Relaxed structures from a DFT study of AlMe2(OiPr) adsorbed on bare β-Ga2O3(010)

They can include metastable forms and reference structures, such as a clean host or a free molecule. Learned potentials proposed many of the starting structures, and made any amorphous part.

A slab (AlC5Ga48H13O73), relaxed in r2SCAN+rVV10 with the first 40 atoms held:
140
Lattice="11.595 0 0 -2.9132 11.8541 0 0 0 32" pbc="T T F"
O 1.456 0.069 5.014
O 7.253 0.069 5.014
O 1.499 3.641 5.036
O 7.296 3.641 5.036
O 4.134 3.983 5
O 9.931 3.983 5
O -1.263 7.878 5.001
O 4.535 7.878 5.001
O 1.372 8.219 5.035
O 7.17 8.219 5.035
O 1.415 11.791 5.014
O 7.213 11.791 5.014
Ga 1.415 1.8 5.404
Ga 7.213 1.8 5.404
Ga -0.049 4.481 5.366
Ga 5.748 4.481 5.366
Ga 2.92 7.38 5.366
Ga 8.718 7.38 5.366
Ga 1.456 10.06 5.404
Ga 7.253 10.06 5.404
Ga 4.34 0.983 6.488
Ga 10.137 0.983 6.488
Ga 3.006 4.064 6.47
Ga 8.803 4.064 6.47
Ga -0.135 7.796 6.471
Ga 5.663 7.796 6.471
Ga -1.469 10.877 6.488
Ga 4.329 10.877 6.488
O 0.099 5.854 6.574
O 5.896 5.854 6.574
O 2.772 6.006 6.574
O 8.57 6.006 6.574
O 0.068 2.008 6.723
O 5.866 2.008 6.723
O 2.818 2.07 6.684
O 8.616 2.07 6.684
O 0.053 9.79 6.684
O 5.85 9.79 6.684
O 2.803 9.852 6.723
O 8.6 9.852 6.723
O 4.167 4.073 8.048
O 4.48 7.789 8.044
O 4.293 0.02 8.11
O 1.529 3.867 8.127
O 7.347 3.888 8.133
O 9.969 4.095 8.066
O -1.329 7.789 8.082
O 1.286 7.98 8.112
O 7.102 7.987 8.131
O -1.411 11.834 8.096
O 4.379 11.843 8.118
O 7.179 11.852 8.083
Ga -0.004 4.933 8.203
Ga 5.786 4.915 8.191
Ga 8.645 6.927 8.208
Ga 2.857 6.958 8.178
Ga 1.531 9.97 8.167
Ga 7.34 9.952 8.25
Ga 1.325 1.891 8.256
Ga 7.128 1.898 8.263
Ga 2.967 4.011 9.53
Ga 5.643 7.841 9.547
Ga 10.097 1.012 9.593
O 8.575 2.072 9.623
Ga 8.778 4.021 9.554
Ga -0.141 7.815 9.56
O 2.791 9.92 9.602
Ga -1.483 10.863 9.628
Ga 4.306 1.028 9.657
O 5.931 1.86 9.748
O 2.753 2.038 9.651
O -0.039 5.921 9.742
O 2.751 5.922 9.659
O 5.848 5.942 9.686
O 0.098 9.788 9.657
O 5.891 9.817 9.693
Ga 4.362 10.884 9.681
O 0.166 1.765 9.77
O 8.65 5.958 9.755
O 8.505 9.996 9.755
O 4.231 3.999 11.001
O 4.348 7.87 11.024
Ga 1.584 9.941 11.008
O 1.473 3.829 11.083
O 7.231 3.858 11.139
O 10.012 3.881 11.097
O 1.294 7.956 11.092
O 7.102 8.012 11.123
O 9.933 0.09 11.22
O -1.411 8.078 11.216
O 1.324 11.823 11.191
Ga -0.037 4.883 11.319
Ga 5.744 4.998 11.301
Ga 2.847 6.834 11.277
Ga 8.642 6.971 11.347
Ga 7.261 10.011 11.341
O -1.343 11.645 11.308
O 4.312 11.793 11.325
Ga 1.314 1.803 11.385
Ga 6.899 1.895 11.432
Ga 2.923 4.047 12.339
Ga 10.075 1.495 12.396
Ga 8.642 4.151 12.385
Ga 5.657 7.764 12.376
Ga -1.533 10.144 12.388
Ga -0.019 7.65 12.457
O 2.797 2.222 12.63
O 2.563 9.758 12.57
O 5.701 9.583 12.743
Ga 4.213 1.01 12.774
O 0.11 1.925 12.797
O 5.745 1.91 12.832
O 8.523 2.32 12.793
O 2.807 5.792 12.754
O -0.047 5.924 12.799
O 8.65 5.881 12.787
O 5.753 6.035 12.785
O 8.396 9.874 12.809
Ga 4.205 10.623 12.754
O 0.017 9.427 13.126
Al 1.688 10.074 14.088
H 2.349 0.132 14.237
O 3.416 11 14.427
C 3.419 0.113 14.457
H 8.289 0.948 14.657
H 6.076 11.145 14.71
H 3.636 1.025 15.024
H 1.884 7.8 15.195
C 8.41 0.041 15.259
H 0.607 11.22 15.266
C 1.592 8.795 15.557
C 4.127 11.363 15.632
H 6.063 1.413 15.778
H 0.585 8.685 15.969
H 8.979 0.299 16.154
H 4.236 10.448 16.226
C 6.229 0.531 16.401
H 2.262 9.023 16.39
H 5.267 0.121 16.71
H 6.764 0.833 17.303

A slab (AlC5Ga48H13O73), relaxed in r2SCAN+rVV10 with the first 40 atoms held:
140
Lattice="11.595 0 0 -2.9132 11.8541 0 0 0 32" pbc="T T F"
O 1.456 0.069 5.014
O 7.253 0.069 5.014
O 1.499 3.641 5.036
O 7.296 3.641 5.036
O 4.134 3.983 5
O 9.931 3.983 5
O -1.263 7.878 5.001
O 4.535 7.878 5.001
O 1.372 8.219 5.035
O 7.17 8.219 5.035
O 1.415 11.791 5.014
O 7.213 11.791 5.014
Ga 1.415 1.8 5.404
Ga 7.213 1.8 5.404
Ga -0.049 4.481 5.366
Ga 5.748 4.481 5.366
Ga 2.92 7.38 5.366
Ga 8.718 7.38 5.366
Ga 1.456 10.06 5.404
Ga 7.253 10.06 5.404
Ga 4.34 0.983 6.488
Ga 10.137 0.983 6.488
Ga 3.006 4.064 6.47
Ga 8.803 4.064 6.47
Ga -0.135 7.796 6.471
Ga 5.663 7.796 6.471
Ga -1.469 10.877 6.488
Ga 4.329 10.877 6.488
O 0.099 5.854 6.574
O 5.896 5.854 6.574
O 2.772 6.006 6.574
O 8.57 6.006 6.574
O 0.068 2.008 6.723
O 5.866 2.008 6.723
O 2.818 2.07 6.684
O 8.616 2.07 6.684
O 0.053 9.79 6.684
O 5.85 9.79 6.684
O 2.803 9.852 6.723
O 8.6 9.852 6.723
O 4.189 4.07 8.044
O 4.5 7.787 8.049
O 1.488 0.008 8.081
O 4.289 0.018 8.12
O 10.079 0.024 8.096
O 1.565 3.872 8.133
O 7.383 3.88 8.111
O 9.998 4.071 8.078
O -1.3 7.767 8.066
O 1.322 7.973 8.133
O 7.136 7.992 8.126
O 4.376 11.839 8.112
Ga 1.328 1.908 8.25
Ga 7.138 1.889 8.166
Ga 0.024 4.933 8.207
Ga 5.812 4.901 8.178
Ga 2.881 6.944 8.192
Ga 8.672 6.93 8.202
Ga 1.54 9.963 8.262
Ga 7.341 9.968 8.255
Ga 3.026 4.016 9.547
Ga 5.698 7.845 9.532
Ga 10.149 0.998 9.626
O 5.878 1.939 9.601
Ga 8.812 4.047 9.557
Ga -0.109 7.84 9.555
O 0.092 9.789 9.625
Ga -1.432 10.846 9.589
Ga 4.306 0.975 9.684
O 2.776 2.041 9.694
O 8.57 2.07 9.655
O 2.82 5.915 9.686
O 5.913 5.935 9.662
O 8.705 5.942 9.739
O 5.914 9.821 9.655
Ga 4.361 10.832 9.662
O 0.164 1.86 9.756
O 0.02 5.904 9.753
O 2.733 10.005 9.75
O 8.503 10.086 9.767
Ga 7.085 1.92 11.006
O 4.316 3.986 11.029
O 4.434 7.859 11.002
O 1.562 3.844 11.126
O 7.375 3.905 11.089
O -1.348 7.981 11.1
O 1.433 7.998 11.134
O 7.19 8.026 11.086
O 7.342 0.039 11.197
O 10.079 3.793 11.198
O -1.27 11.765 11.217
O 4.355 0.073 11.332
O 10.008 0.199 11.302
Ga 1.405 1.844 11.342
Ga 0.026 4.891 11.343
Ga 5.82 5.022 11.281
Ga 2.922 6.859 11.301
Ga 8.703 6.973 11.32
Ga 1.758 9.966 11.432
Ga 7.347 10.046 11.381
Ga 5.738 7.811 12.343
Ga 10.201 1.675 12.4
Ga 3.005 4.092 12.379
Ga 8.698 4.204 12.445
Ga 0.026 7.707 12.385
Ga -1.415 10.344 12.378
O 6.1 2.119 12.562
O 5.864 9.637 12.636
O 2.956 2.27 12.749
Ga 4.462 1.246 12.76
O 0.265 1.984 12.807
O 2.909 5.823 12.786
O 8.711 5.929 12.8
O 0.015 5.977 12.786
O 5.853 6.066 12.756
O 0.143 9.541 12.785
O 2.918 9.944 12.826
O 8.55 9.931 12.793
Ga 4.449 10.848 12.778
O 8.651 2.415 13.106
Al 6.985 1.814 14.077
O 5.27 0.916 14.439
H 6.241 11.645 14.383
C 5.158 11.72 14.509
H 0.055 11.361 14.827
H 1.513 10.37 14.98
H 4.844 10.827 15.064
H 7.942 0.626 15.303
H 6.629 4.025 15.289
H 2.964 1.894 15.472
C 7.139 3.088 15.549
C 0.917 11.14 15.469
C 4.63 0.551 15.68
H 8.175 3.352 15.778
C 3.776 1.702 16.178
H 4.366 2.612 16.287
H 5.447 0.358 16.387
H 0.526 10.764 16.416
H 6.683 2.739 16.48
H 3.335 1.456 17.146

A slab (AlC5Ga48H13O73), relaxed in r2SCAN+rVV10 with the first 40 atoms held:
140
Lattice="11.595 0 0 -2.9132 11.8541 0 0 0 32" pbc="T T F"
O 1.456 0.069 5.014
O 7.253 0.069 5.014
O 1.499 3.641 5.036
O 7.296 3.641 5.036
O 4.134 3.983 5
O 9.931 3.983 5
O -1.263 7.878 5.001
O 4.535 7.878 5.001
O 1.372 8.219 5.035
O 7.17 8.219 5.035
O 1.415 11.791 5.014
O 7.213 11.791 5.014
Ga 1.415 1.8 5.404
Ga 7.213 1.8 5.404
Ga -0.049 4.481 5.366
Ga 5.748 4.481 5.366
Ga 2.92 7.38 5.366
Ga 8.718 7.38 5.366
Ga 1.456 10.06 5.404
Ga 7.253 10.06 5.404
Ga 4.34 0.983 6.488
Ga 10.137 0.983 6.488
Ga 3.006 4.064 6.47
Ga 8.803 4.064 6.47
Ga -0.135 7.796 6.471
Ga 5.663 7.796 6.471
Ga -1.469 10.877 6.488
Ga 4.329 10.877 6.488
O 0.099 5.854 6.574
O 5.896 5.854 6.574
O 2.772 6.006 6.574
O 8.57 6.006 6.574
O 0.068 2.008 6.723
O 5.866 2.008 6.723
O 2.818 2.07 6.684
O 8.616 2.07 6.684
O 0.053 9.79 6.684
O 5.85 9.79 6.684
O 2.803 9.852 6.723
O 8.6 9.852 6.723
O 4.188 4.07 8.044
O 4.501 7.787 8.049
O 1.488 0.009 8.081
O 4.289 0.018 8.119
O 10.079 0.024 8.095
O 1.565 3.872 8.132
O 7.383 3.88 8.111
O 9.998 4.071 8.079
O -1.3 7.767 8.067
O 1.321 7.973 8.133
O 7.137 7.992 8.127
O 4.376 11.839 8.111
Ga 1.328 1.909 8.25
Ga 7.138 1.889 8.166
Ga 0.024 4.933 8.207
Ga 5.811 4.901 8.178
Ga 2.881 6.944 8.192
Ga 8.672 6.929 8.202
Ga 1.54 9.963 8.262
Ga 7.342 9.968 8.255
Ga 3.025 4.017 9.547
Ga 5.699 7.846 9.532
Ga 10.149 0.998 9.625
O 5.877 1.94 9.6
Ga 8.811 4.047 9.557
Ga -0.109 7.84 9.555
O 0.092 9.789 9.624
Ga -1.432 10.847 9.589
Ga 4.306 0.976 9.683
O 2.776 2.041 9.694
O 8.57 2.071 9.655
O 2.819 5.915 9.685
O 5.914 5.935 9.661
O 8.705 5.941 9.74
O 5.913 9.821 9.655
O 2.734 10.004 9.749
Ga 4.36 10.832 9.661
O 0.163 1.86 9.755
O 0.019 5.904 9.754
O 8.503 10.088 9.767
Ga 7.084 1.92 11.005
O 4.317 3.987 11.028
O 4.434 7.859 11.002
O 1.563 3.844 11.124
O 7.375 3.906 11.089
O -1.348 7.982 11.1
O 1.434 7.998 11.135
O 7.19 8.027 11.085
O 7.342 0.039 11.196
O 10.079 3.789 11.203
O -1.27 11.764 11.217
O 4.356 0.072 11.331
O 10.008 0.203 11.302
Ga 1.406 1.843 11.342
Ga 0.026 4.89 11.344
Ga 5.819 5.023 11.28
Ga 2.922 6.859 11.301
Ga 8.703 6.975 11.32
Ga 1.759 9.966 11.431
Ga 7.347 10.05 11.381
Ga 5.739 7.812 12.342
Ga 10.2 1.686 12.395
Ga 3.005 4.091 12.378
Ga 8.695 4.206 12.447
Ga 0.027 7.707 12.385
Ga -1.415 10.342 12.377
O 6.099 2.118 12.561
O 5.865 9.638 12.635
O 2.956 2.269 12.748
Ga 4.462 1.244 12.76
O 0.266 1.986 12.807
O 2.91 5.822 12.786
O 8.713 5.931 12.799
O 0.015 5.977 12.786
O 5.855 6.067 12.756
O 0.144 9.541 12.786
O 2.92 9.944 12.824
O 8.55 9.93 12.792
Ga 4.45 10.85 12.777
O 8.649 2.418 13.108
Al 6.986 1.814 14.076
O 5.271 0.911 14.437
H 6.242 11.64 14.379
C 5.16 11.722 14.509
H 0.102 11.279 14.849
H 1.593 10.348 15.018
H 4.84 10.832 15.066
H 7.951 0.63 15.301
H 6.64 4.038 15.258
H 2.926 1.828 15.446
C 7.124 3.095 15.543
C 0.97 11.104 15.495
C 4.637 0.546 15.682
H 8.158 3.342 15.798
C 3.743 1.676 16.157
H 4.301 2.608 16.252
H 5.458 0.396 16.395
H 0.594 10.733 16.45
H 6.636 2.767 16.464
H 3.309 1.432 17.128

A slab (AlC5Ga48H13O73), relaxed in r2SCAN+rVV10 with the first 40 atoms held:
140
Lattice="11.595 0 0 -2.9132 11.8541 0 0 0 32" pbc="T T F"
O 1.456 0.069 5.014
O 7.253 0.069 5.014
O 1.499 3.641 5.036
O 7.296 3.641 5.036
O 4.134 3.983 5
O 9.931 3.983 5
O -1.263 7.878 5.001
O 4.535 7.878 5.001
O 1.372 8.219 5.035
O 7.17 8.219 5.035
O 1.415 11.791 5.014
O 7.213 11.791 5.014
Ga 1.415 1.8 5.404
Ga 7.213 1.8 5.404
Ga -0.049 4.481 5.366
Ga 5.748 4.481 5.366
Ga 2.92 7.38 5.366
Ga 8.718 7.38 5.366
Ga 1.456 10.06 5.404
Ga 7.253 10.06 5.404
Ga 4.34 0.983 6.488
Ga 10.137 0.983 6.488
Ga 3.006 4.064 6.47
Ga 8.803 4.064 6.47
Ga -0.135 7.796 6.471
Ga 5.663 7.796 6.471
Ga -1.469 10.877 6.488
Ga 4.329 10.877 6.488
O 0.099 5.854 6.574
O 5.896 5.854 6.574
O 2.772 6.006 6.574
O 8.57 6.006 6.574
O 0.068 2.008 6.723
O 5.866 2.008 6.723
O 2.818 2.07 6.684
O 8.616 2.07 6.684
O 0.053 9.79 6.684
O 5.85 9.79 6.684
O 2.803 9.852 6.723
O 8.6 9.852 6.723
O 9.986 4.074 8.04
O -1.292 7.787 8.049
O 4.277 0.028 8.102
O 7.284 0.004 8.084
O 10.088 0.017 8.117
O 1.577 3.876 8.132
O 7.362 3.874 8.121
O 4.199 4.063 8.072
O 4.489 7.766 8.069
O 1.346 7.993 8.133
O 7.112 7.973 8.117
O -1.425 11.845 8.107
Ga 1.329 1.892 8.189
Ga 0.009 4.907 8.184
Ga 5.821 4.928 8.199
Ga 2.873 6.915 8.209
Ga 8.677 6.954 8.186
Ga 7.117 1.907 8.254
Ga 1.551 9.972 8.254
Ga 7.338 9.965 8.251
Ga 8.817 4.027 9.539
Ga -0.094 7.848 9.53
Ga 5.695 7.837 9.548
Ga 4.333 1.012 9.631
O 0.054 1.932 9.622
Ga 3.021 4.014 9.553
O 5.901 9.791 9.63
Ga -1.439 10.828 9.64
Ga 4.372 10.85 9.598
Ga 10.076 0.965 9.692
O 8.562 2.043 9.673
O 2.742 2.066 9.684
O 0.137 5.939 9.669
O 2.89 5.912 9.748
O 5.809 5.905 9.736
O 8.623 5.93 9.679
O 0.122 9.827 9.662
O 8.551 9.963 9.718
O 5.953 1.858 9.763
O 2.711 10.09 9.767
O 10.13 4.005 10.998
O -1.347 7.859 11.009
Ga 1.16 1.886 11.085
O 7.37 3.867 11.088
O 1.398 8.035 11.082
O 4.453 7.982 11.083
O 7.212 7.981 11.111
O 1.543 0.014 11.196
O 1.526 3.837 11.2
O 4.278 3.808 11.173
O 4.525 11.765 11.226
O 10.16 0.033 11.296
O 4.203 0.206 11.316
Ga 7.25 1.86 11.345
Ga 5.838 4.896 11.322
Ga 0.022 5.033 11.291
Ga 8.722 6.869 11.299
Ga 2.913 6.988 11.303
Ga 7.528 9.953 11.378
Ga 1.568 10.05 11.37
Ga -0.04 7.801 12.343
Ga 4.451 1.666 12.405
Ga 8.825 4.085 12.354
Ga 2.935 4.251 12.426
Ga 5.817 7.701 12.382
Ga 4.4 10.357 12.4
O 8.779 2.27 12.627
O 0.1 9.63 12.668
Ga -1.376 10.733 12.698
O 0.276 1.885 12.765
O 6.095 2.02 12.805
O 8.718 5.816 12.771
O 2.914 5.967 12.797
O 5.801 5.969 12.774
O 0.071 6.066 12.773
O 5.938 9.524 12.798
O 8.707 9.825 12.764
O 2.765 9.926 12.787
Ga 10.136 1.022 12.911
O 2.97 2.505 13.186
Al 1.497 1.847 14.047
O 1.886 0.086 14.163
H 1.438 10.871 14.507
C 9.924 0.119 14.622
H 7.392 10.956 14.564
H 8.866 0.102 14.892
H -0.57 9.321 15.039
H 4.323 0.681 15.161
C 1.07 11.505 15.318
H 10.448 0.671 15.406
H 0.897 3.863 15.444
C -0.438 11.44 15.421
C 1.169 2.829 15.683
H -2.065 10.044 15.676
C -0.976 10.062 15.73
H 2.121 0.283 16.189
H 0.352 2.423 16.284
H 2.052 2.88 16.327
H 1.523 11.161 16.251
H -0.674 9.773 16.738

A slab (AlC5Ga48H13O73), relaxed in r2SCAN+rVV10 with the first 40 atoms held:
140
Lattice="11.595 0 0 -2.9132 11.8541 0 0 0 32" pbc="T T F"
O 1.456 0.069 5.014
O 7.253 0.069 5.014
O 1.499 3.641 5.036
O 7.296 3.641 5.036
O 4.134 3.983 5
O 9.931 3.983 5
O -1.263 7.878 5.001
O 4.535 7.878 5.001
O 1.372 8.219 5.035
O 7.17 8.219 5.035
O 1.415 11.791 5.014
O 7.213 11.791 5.014
Ga 1.415 1.8 5.404
Ga 7.213 1.8 5.404
Ga -0.049 4.481 5.366
Ga 5.748 4.481 5.366
Ga 2.92 7.38 5.366
Ga 8.718 7.38 5.366
Ga 1.456 10.06 5.404
Ga 7.253 10.06 5.404
Ga 4.34 0.983 6.488
Ga 10.137 0.983 6.488
Ga 3.006 4.064 6.47
Ga 8.803 4.064 6.47
Ga -0.135 7.796 6.471
Ga 5.663 7.796 6.471
Ga -1.469 10.877 6.488
Ga 4.329 10.877 6.488
O 0.099 5.854 6.574
O 5.896 5.854 6.574
O 2.772 6.006 6.574
O 8.57 6.006 6.574
O 0.068 2.008 6.723
O 5.866 2.008 6.723
O 2.818 2.07 6.684
O 8.616 2.07 6.684
O 0.053 9.79 6.684
O 5.85 9.79 6.684
O 2.803 9.852 6.723
O 8.6 9.852 6.723
O 4.163 4.073 8.049
O 4.48 7.786 8.041
O 4.296 0.014 8.107
O 10.095 0.002 8.084
O 1.525 3.867 8.133
O 7.354 3.886 8.117
O 9.976 4.094 8.069
O -1.329 7.798 8.072
O 1.294 7.984 8.131
O 7.104 7.986 8.121
O -1.406 11.832 8.102
O 4.378 11.843 8.117
Ga -0.002 4.944 8.209
Ga 5.789 4.906 8.186
Ga 8.645 6.932 8.198
Ga 2.861 6.953 8.184
Ga 1.542 9.968 8.189
Ga 1.32 1.888 8.254
Ga 7.128 1.895 8.25
Ga 7.349 9.953 8.254
Ga 2.965 4.013 9.529
Ga 8.771 4.023 9.547
Ga 5.648 7.833 9.539
Ga 4.31 1.033 9.639
Ga 10.094 1.01 9.597
O 8.565 2.069 9.631
Ga -0.151 7.846 9.553
O 2.816 9.927 9.621
Ga -1.463 10.847 9.631
O 5.915 1.897 9.718
O 2.749 2.034 9.662
O -0.019 5.948 9.747
O 2.734 5.921 9.668
O 5.842 5.93 9.679
O 8.656 5.955 9.735
O 0.129 9.794 9.684
O 5.904 9.816 9.673
Ga 4.39 10.895 9.692
O 0.159 1.771 9.766
O 8.513 10.002 9.763
O 4.218 4.002 11.008
O 4.336 7.855 10.998
O 1.472 3.826 11.082
O 7.254 3.88 11.11
O 10.012 3.878 11.083
O 7.096 7.993 11.088
Ga 1.71 9.974 11.085
O 9.942 0.095 11.226
O -1.407 8.05 11.171
O 1.345 8.024 11.201
O 1.328 11.847 11.195
Ga -0.043 4.874 11.303
Ga 5.744 4.991 11.299
Ga 2.849 6.828 11.29
Ga 8.628 6.964 11.321
Ga 7.216 10 11.344
O -1.333 11.657 11.315
O 4.305 11.827 11.295
Ga 1.302 1.812 11.37
Ga 6.939 1.907 11.377
Ga 2.911 4.06 12.343
Ga 10.066 1.503 12.4
Ga 8.649 4.159 12.382
Ga -0.066 7.61 12.425
Ga 5.641 7.775 12.354
Ga -1.581 10.201 12.409
O 5.687 9.59 12.627
Ga 4.247 1.13 12.696
O 2.771 2.232 12.667
O 0.106 1.933 12.787
O 5.759 2.035 12.763
O 8.527 2.336 12.798
O 2.8 5.795 12.773
O -0.043 5.894 12.797
O 8.665 5.891 12.774
O 5.748 6.044 12.771
O 8.371 9.84 12.805
O 2.594 9.976 12.766
Ga 4.33 10.838 12.909
O -0.1 9.358 13.184
Al 1.372 10.016 14.045
O 0.982 11.778 14.16
H 1.421 0.973 14.495
H 7.062 0.896 14.573
C 4.543 11.737 14.623
H 5.603 11.769 14.884
H 3.405 2.543 15.035
H -1.452 11.165 15.155
C 1.792 0.344 15.309
C 3.299 0.422 15.415
H 4.033 11.174 15.407
H 1.968 8.005 15.452
C 3.823 1.806 15.723
H 4.911 1.837 15.663
C 1.692 9.039 15.687
H 1.333 0.687 16.239
H 0.745 11.585 16.185
H 0.804 8.989 16.324
H 2.504 9.449 16.292
H 3.524 2.089 16.733

A slab (AlC5Ga48H13O73), relaxed in r2SCAN+rVV10 with the first 40 atoms held:
140
Lattice="11.595 0 0 -2.9132 11.8541 0 0 0 32" pbc="T T F"
O 1.456 0.069 5.014
O 7.253 0.069 5.014
O 1.499 3.641 5.036
O 7.296 3.641 5.036
O 4.134 3.983 5
O 9.931 3.983 5
O -1.263 7.878 5.001
O 4.535 7.878 5.001
O 1.372 8.219 5.035
O 7.17 8.219 5.035
O 1.415 11.791 5.014
O 7.213 11.791 5.014
Ga 1.415 1.8 5.404
Ga 7.213 1.8 5.404
Ga -0.049 4.481 5.366
Ga 5.748 4.481 5.366
Ga 2.92 7.38 5.366
Ga 8.718 7.38 5.366
Ga 1.456 10.06 5.404
Ga 7.253 10.06 5.404
Ga 4.34 0.983 6.488
Ga 10.137 0.983 6.488
Ga 3.006 4.064 6.47
Ga 8.803 4.064 6.47
Ga -0.135 7.796 6.471
Ga 5.663 7.796 6.471
Ga -1.469 10.877 6.488
Ga 4.329 10.877 6.488
O 0.099 5.854 6.574
O 5.896 5.854 6.574
O 2.772 6.006 6.574
O 8.57 6.006 6.574
O 0.068 2.008 6.723
O 5.866 2.008 6.723
O 2.818 2.07 6.684
O 8.616 2.07 6.684
O 0.053 9.79 6.684
O 5.85 9.79 6.684
O 2.803 9.852 6.723
O 8.6 9.852 6.723
O 4.163 4.073 8.049
O 4.48 7.786 8.041
O 4.296 0.015 8.107
O 10.095 0.002 8.085
O 1.525 3.867 8.133
O 7.355 3.886 8.117
O 9.976 4.093 8.069
O -1.328 7.798 8.073
O 1.294 7.984 8.131
O 7.104 7.986 8.122
O -1.406 11.831 8.103
O 4.378 11.843 8.117
Ga 7.128 1.895 8.25
Ga -0.002 4.944 8.209
Ga 5.789 4.906 8.186
Ga 8.646 6.932 8.199
Ga 2.862 6.953 8.184
Ga 1.542 9.968 8.188
Ga 1.32 1.888 8.254
Ga 7.349 9.953 8.254
Ga 2.965 4.012 9.53
Ga 8.771 4.023 9.548
Ga 5.649 7.833 9.539
Ga 4.311 1.032 9.64
Ga 10.094 1.01 9.598
O 8.564 2.068 9.632
Ga -0.15 7.846 9.553
O 2.816 9.927 9.621
Ga -1.462 10.847 9.632
O 5.915 1.898 9.717
O 2.749 2.033 9.662
O -0.018 5.948 9.747
O 2.734 5.921 9.669
O 5.843 5.93 9.679
O 8.656 5.955 9.736
O 0.129 9.794 9.684
O 5.904 9.816 9.673
Ga 4.39 10.894 9.691
O 0.16 1.77 9.768
O 8.512 10.003 9.764
O 4.219 4.001 11.008
O 4.336 7.855 10.998
O 1.473 3.825 11.083
O 7.255 3.88 11.111
O 10.014 3.878 11.083
O 7.096 7.993 11.088
Ga 1.709 9.974 11.084
O 9.942 0.094 11.227
O 1.345 8.023 11.2
O -1.407 8.05 11.172
O 1.329 11.847 11.195
Ga -0.041 4.873 11.303
Ga 5.745 4.991 11.299
Ga 2.85 6.827 11.29
Ga 8.628 6.964 11.322
Ga 7.216 9.999 11.345
O -1.332 11.655 11.316
O 4.306 11.828 11.293
Ga 1.304 1.811 11.371
Ga 6.94 1.908 11.374
Ga 2.913 4.06 12.343
Ga 10.068 1.502 12.402
Ga 8.651 4.159 12.383
Ga -0.065 7.609 12.425
Ga 5.641 7.775 12.354
Ga -1.581 10.197 12.408
O 5.687 9.59 12.628
Ga 4.249 1.129 12.697
O 2.773 2.231 12.667
O 0.108 1.931 12.789
O 5.762 2.034 12.762
O 8.53 2.336 12.799
O 2.801 5.795 12.773
O -0.041 5.893 12.797
O 8.665 5.892 12.774
O 5.749 6.044 12.771
O 8.371 9.837 12.805
O 2.595 9.974 12.764
Ga 4.33 10.839 12.908
O -0.099 9.356 13.185
Al 1.375 10.013 14.045
O 0.989 11.776 14.162
H 1.433 0.977 14.497
H 7.076 0.905 14.562
C 4.54 11.741 14.62
H 5.598 11.754 14.889
H 3.421 2.541 15.038
H -1.446 11.169 15.157
C 1.801 0.347 15.311
C 3.308 0.42 15.418
H 1.974 7.997 15.441
H 4.014 11.189 15.402
C 3.836 1.803 15.726
H 4.925 1.829 15.666
C 1.704 9.031 15.681
H 1.342 0.692 16.24
H 0.752 11.582 16.187
H 0.825 8.983 16.329
H 2.527 9.434 16.277
H 3.539 2.087 16.736
